Computed values

binary-encounter-Bethe (BEB) theory on G0W0 levels//ωB97X-D3(BJ) predicts that gaseous SiHFI (name: fluoroiodosilyl radical) (remark: this method missed its lab check) has a σ_max (total electron-impact ionization) of 9.74 Å².
PBEsol predicts that the band of the O-H stretch of OH bonded to Si (one mode per cell) at the reacting site after the step Mg-O-H* + HfCl4 → Mg-O-HfCl3* + HCl (earlier: MgCp2 binds at O-H and loses Cp as CpH, then H2O replaces the grafted group's Cp with OH, releasing CpH) on α-cristobalite SiO2(101) slab bearing 4.9 single silanols (≡Si-OH) per square nanometer of surface (cell covering 1.6 square nanometres) (remark: such values missed their lab check in r2SCAN+rVV10; the product may have lower forms) has a harmonic wavenumber of 3737 1/cm.
HSE06-D3(BJ) on r2SCAN+rVV10 geometries predicts that a bilayer of PtSSe (S-Pt-Se from the bottom) on PtSSe (Se-Pt-S from the bottom) in AcB BaC stacking (sites lettered from the bottom, anions in capitals) (remark: not checked against measurements; sensitive to the layer spacing, which this method didn't relax) has an energy relative to the AcB CbA stacking of 141.43 meV per unit cell.
HSE06 (partly with r2SCAN force constants) + T-matrix and Boltzmann transport predicts that Na on B's site in cubic BAs [F-43m] (charge -2, Na relaxed off the site, like an interstitial beside a vacancy, no free-carrier scattering, 1e20 defects/cm³) (remark: the same calculation in r2SCAN missed its lab check on dopants that give free carriers; from a small supercell, whose images affect the defect strongly; rough, as a distortion around the defect is nearly unstable) has a lattice thermal conductivity at 300 K with a boundary scattering length of 20 nm of 15.4 W/m-K, a lattice thermal conductivity at 300 K with a boundary scattering length of 100 nm of 31.5 W/m-K and a lattice thermal conductivity at 300 K with a boundary scattering length of 1000 nm of 48.4 W/m-K.
HSE06 predicts that missing O atom with N added, near the boundary of amorphous SiO2 on amorphous InGaZnO4 (depth in a-InGaZnO4 = 1.2 Å, relative to interface 2) (remark: one site in one model; includes a wider rearrangement of the stack; a lower structure may be missing; an unsure charge correction; not checked against measurements) has an E_bind of N (isolated-atom reference, positive = stable against loss of the atom), EF at the amorphous InGaZnO4 VBM of 8.29 eV and an E_bind of N (isolated-atom reference, positive = stable against loss of the atom), EF at mid-gap of amorphous InGaZnO4 of 4.36 eV.
r²SCAN predicts that Pt on Al's site in Ga7AlAs8 [F-43m] (an ordered alloy) (remark: the spin is unsure) has an unpaired electron number in the q = +1 state of 0.0, an unpaired electron number in the q = 0 state of 1, an unpaired electron number in the q = -1 state of 2, an unpaired electron number in the q = -2 state of 1, an on-site magnetic moment of Pt in the 0 charge state, integrated over the PAW sphere of 0.29 μ_B and an on-site magnetic moment of Pt in the -1 charge state, integrated over the PAW sphere of 0.61 μ_B.
HSE06 predicts that antisite Si on the N sublattice complexed with a Ti-on-Si substitution in beta-silicon nitride (charge 0, spin 1/2, on the N site with 3 Si at a mean 1.73 Å, about Cs symmetry, nucleus: Ti with 4 N at 2.15 to 2.52 Å and 1 Si at 2.32 Å, part of the defect and with the most spin) (remark: transition-metal guests' couplings missed their lab check; much of the isotropic part may be the PAW potential's error; the orbital term is left out, and may be large) has a ⁴⁷Ti Fermi contact term a_iso of 42.4 MHz.
rev-vdW-DF2 predicts that the band of the O-H stretch of weakly hydrogen-bonded OH bonded to two Al (one mode per cell) at the reacting site after the step O-MoCl4* + H2O → O-MoCl3(OH)* + HCl (earlier: MoCl5 binds at O-H and loses Cl as HCl) on hydroxyl-terminated α-Al2O3(0001) (15.3 μ-OH/nm²) (cell covering 1.4 square nanometres) (remark: not checked against measurements; the product may have lower forms) has an integrated IR absorption intensity per cell, polarised along the surface normal of 58 km/mol.
r2SCAN+rVV10//rev-vdW-DF2 predicts that the reaction Ru(C6H6)(chd)* → Ru(C6H6)* + chd* on Ru(10-15) precovered with 1.2 chd per nm² (1.69 nm² cell, chd: 1,3-cyclohexadiene) (remark: the same calculation in rev-vdW-DF2 missed its lab check on clean surfaces' barriers; DFT didn't follow the whole path) has an apparent activation energy relative to the gas-phase reactant of -3.61 eV.
TASK on r2SCAN geometries gives GaSb (F-43m) with S on 6.25% of the Sb sites (1.1×10²¹ cm⁻³) (periodic array of neutral dopants, at the undoped r2SCAN+rVV10 lattice, no spin-orbit coupling) (remark: not checked against measurements; the sampled k-points may miss some valleys) an εF − εc for the undoped host with a jellium background at matched electron concentration of 0.682 eV.
LAK with a full core hole on r2SCAN geometries predicts that an O atom (of a hydroxyl; neighbours Ga at 1.85 Å (which has 4 O), Zn at 2.20 Å (4 O), In at 2.22 Å (5 O); H at 1.015 Å; 1.01 Å from the defect) at interstitial H (charge +1; as a hydroxyl; nearest metals Ga at 2.5 Å, In at 2.7 Å, Zn at 2.7 Å, Zn at 2.7 Å and Zn at 2.9 Å) in amorphous In-Ga-Zn-O (In:Ga:Zn = 1:1:2) (remark: such values missed their lab check; a learned potential made the glass) has an O K-edge XANES onset shift (same atom, with defect minus without) of 2.01 eV and a centre-of-gravity shift of the O K-edge absorption spectrum with respect to the same atom in the defect-free cell of 1.35 eV.
ωB97M-V without VV10//ωB97X-D3(BJ) predicts that gaseous LaCl2(NiPr2) (name: dichloro(diisopropylamido)lanthanum) (remark: not checked against measurements) has a mean static electronic polarisability of 23.2 Å^3.
r2SCAN+rVV10 predicts that a freestanding Hf0.5Zr0.5O2 membrane with (111) faces and 5 cation layers, derived from the centrosymmetric Pbcn polymorph (1 HF adsorbed on each side of the slab per 48 Å² cell, Hf and Zr on alternating planes, indexed to a 4.9 × 5.7 × 5.2 Å bulk cell) (remark: not checked against measurements; it may have no barrier to the lower form; sensitive to the arrangement of H; only metastable) has a mean bond length of F bound to 1 cation (at the face with the higher vacuum level) of 1.95 Å, a mean Bader charge of F bound to 1 cation (at the face with the higher vacuum level) of -0.73 e, a mean d(M–O_2c) on the higher-E_vac face of 1.98 angstrom, a mean atoms-in-molecules (AIM) charge per O atom bonded to 2 cations at the face whose vacuum level lies higher of -1.25 e, a mean d(M–O_3c) on the higher-E_vac face of 2.12 angstrom and a mean atoms-in-molecules (AIM) charge per O atom bonded to 3 cations at the face whose vacuum level lies higher of -1.35 e.
HSE06 on r2SCAN geometries predicts that a Zn atom (bonded to 4 O; to 5 O without the defect; 2.86 Å from the defect) at interstitial H (charge +1; as a hydroxyl; nearest metals Ga at 2.5 Å, Zn at 2.6 Å, Zn at 2.9 Å, Zn at 2.9 Å and Zn at 3.0 Å) in amorphous GaZnO_x (Ga/Zn = 1/5) (remark: such values missed their lab check; a learned potential made the glass; the sign means little, as η is near 1) has a ⁶⁷Zn quadrupolar coupling constant C_Q of -30.6 MHz.
r²SCAN gives a Zn atom (bonded to 4 O; 2.59 Å from the defect) at interstitial H (charge +1; as a hydroxyl; nearest metals Zn at 2.4 Å, Zn at 2.5 Å, Zn at 2.6 Å, Zn at 3.2 Å and Zn at 3.2 Å) in amorphous GaZnO_x (Ga/Zn = 1/2) (remark: not checked against measurements; a learned potential made the glass; without the cell's charged background, about 0.2 eV higher per unit of positive charge; with the core hole its sign may differ) a Zn 1s binding energy shift in the initial-state approximation, relative to the Zn mean in the pristine film of -0.16 eV and a Zn 1s binding energy shift without final-state effects, relative to the same atom in the absence of the defect of -0.04 eV.
PBEsol gives Y/Cl co-substituted polar orthorhombic ZrO2, Y at 3.12% of the cation sublattice and Cl at 1.56% of the anion sublattice (at zero stress, one Zr31YO63Cl SQS realization, spatially uniform switching, roles of polar and spacer layers exchanged) (remark: not checked against measurements) an energy offset of the reversed-polarization state from the starting state, without dopant migration of 26.2 meV per formula unit and a spontaneous polarization Ps (half the switched charge along c) of 50.4 μC/cm2.
DD-PBE0 on HSE06 geometries gives C on N's site next to Ge on Al's site in wurtzite AlN [P63mc] (charge -1, spin 1/2, about Cs symmetry, nucleus: N with 3 Al at 1.85 to 1.87 Å and 1 Ge at 2.02 Å, 2.02 Å from the atom with the most spin, mean of 2 alike) (remark: this charge is never the stable one) an isotropic ¹⁴N hfcc of 70.3 MHz, a ¹⁴N anisotropic hyperfine constant b (A∥ = a + 2b) of 6.12 MHz, a quadrupolar coupling constant CQ for nitrogen-14 of 1.19 MHz and a net spin within the atom's Voronoi cell of 0.142 electrons.
r2SCAN with HSE06 band edges predicts that a Sr-on-Si substitution in zinc-blende GeSi (remark: not converged with the cell's size; unreliable, as a larger cell changes the relaxation energy greatly) has a reorganization energy for hole capture by the q = -1 defect of 0.24 eV.
r2SCAN with semicore states gives an O atom (bonded to 2 In and 1 Ga at 1.80 to 2.29 Å) in amorphous In-Ga oxide (In:Ga = 1:2) (defect-free, quenched sample 6) (remark: such values missed their lab check; a learned potential made the glass) an oxygen-17 quadrupolar coupling C_Q of -4.26 MHz.
HSE06-D3(BJ)//r2SCAN+rVV10 with a ωB97M-V cluster correction predicts that the etch step (*Si)3SiBr + Cl(g) → Si-Cl-Si, with the radical bridging the two atoms whose bond has parted (Cl• breaking the Si-Si back bond) on Si(111), with one Br on each top Si atom (1.15 nm² cell) (remark: r2SCAN+rVV10 missed its lab check on barriers; a higher saddle may lie on the way; a lower path may exist; any barrier to the etchant's arrival is left out; semilocal DFT tends to lower or remove radicals' barriers; the saddle covers only a later part of the step; the saddle covers only part of the step) has a reverse activation barrier relative to an intermediate of 0.26 eV.
rev-vdW-DF2 predicts that HCOOH* → COOH* + H* on Rh(211) precovered with 9.4 CO/nm² (1.07 nm² of surface per periodic cell) (remark: this method missed its lab check on clean surfaces' barriers; the barrier may be too high, as the path starts above the reactants' lowest state) has an activation energy from the adsorbed reactant of 0.98 eV and a transition-state destabilization relative to the clean surface, both energies referenced to the gas (positive = less stable) of 1.06 eV.
r2SCAN ΔSCF on r2SCAN+rVV10 geometries predicts that a surface Hf atom (bonded to 6 O, and to N of the adsorbate; 1.5 Å below the adsorbate-free surface's top heavy atom; one of 2 alike) beside the adsorbed product of the step O-H* + Ta(NtBu)(NEt2)3 → O-Ta(NtBu)(NEt2)2* + HNEt2 on hydroxylated monoclinic HfO2(-111), with 2.3 terminal OH and 2.3 bridging OH per nm² (coverage 0.76 per nm²) (remark: its lab check passed, but had no case like this; the product may have lower forms; less sure for a transition metal in a compound) has an EB(Hf 4f7/2) − EB(substrate Hf 4f7/2) of -0.13 eV, a Hf 4f7/2 CLS in the initial-state approximation, relative to the substrate peak of -0.07 eV and a relaxation contribution to the Hf 4f7/2 chemical shift with respect to the substrate peak of -0.06 eV.
r2SCAN+rVV10 predicts that the reaction Al-O + CH3OH → Al-OCH3 + H-O of one molecule with one Al-O bond in amorphous LaAlO3 (at one 1.75 Å bond picked as typical, with the attacked Al bonded to 4 O, and the leaving O to 2 Al and 2 La at angles of 85°, 121° and 126° to the bond, before the molecule comes) (remark: a learned potential made the glass) has a QTAIM charge of the attacked Al center of 2.47 e and a net Bader charge on the departing O of -1.63 e.
PBEsol gives Mg_1 on Zr(0001) a minimum adatom–Zr distance at the TS of the lowest-barrier hop of 2.91 angstrom, a height h at the TS of the most favorable hop, above the top atom of the clean surface of 2.36 angstrom and an abs(ms) of the adatom from Hirshfeld partitioning, saddle point of the lowest-barrier hop of 0.00 μ_B.